First-principles data

crystal & symmetry & case & theory & result \\
\hline
hexagonal InGaO₃ & P6₃/mmc & (101̄0) surface & r²SCAN+rVV10 & surface energy 1.37 J/m² \\
TiGeTe6 & C2/m & - & r²SCAN+rVV10 & formation energy per atom -0.34 eV/atom \\